formula	symmetry	case	functional	result
B₄Li₃NO₆	#146	-	DFT (r2SCAN)	shear modulus 135 GPa; Young's modulus 331 GPa
CdPo	#216	-	DFT (r2SCAN)	bulk modulus 35 GPa
Mo₂O₁₄TiW₂Zr	#2	spin polarisation off	r2SCAN+rVV10	calculated band gap 0.0 eV
CdMn₂Pd₉	#123	-	DFT (r2SCAN)	volume 15 Å³ per atom
Ir₂Pd₂S₅	#1	-	r2SCAN+rVV10	density 8.49 g/cm³; energy above competing phases 118 meV/atom; cohesive energy 4.76 eV/atom; states at Fermi level 0.21 per eV per atom
CaMgPbSnTe₄(100) surface	#47	-	r2SCAN+rVV10	surface energy 0.4 J/m²
In₂S₄Sc	#74	-	DFT (r2SCAN)	magnetic moment 0.0 μB per atom
Po₂Sb₂Te	#12	-	r2SCAN+rVV10	formation energy -0.1 eV per atom